{"formula": "CH2C* + O* → CHC* + OH* on Ru(0001)", "xc": "r2SCAN+rVV10//rev-vdW-DF2", "remark": "the same calculation in rev-vdW-DF2 missed its lab check", "activation energy Ea (reference: reactants adsorbed separately) [eV]": 1.95}
{"formula": "amorphous phase of InGaZnO4 (270 K/ps quench)", "case": "O atom (bonded to 1 In and 2 Ga; 3.45 Å from the defect) at an O vacancy (charge 0; the missing O was bonded to 1 In, 1 Ga and 2 Zn; nearest metals Ga at 1.7 Å, In at 1.8 Å, Zn at 2.5 Å, Zn at 2.6 Å and Ga at 3.4 Å)", "xc": "LAK on r2SCAN geometries", "remark": "such values missed their lab check; a learned potential made the glass", "C_Q(¹⁷O) [MHz]": 4.57}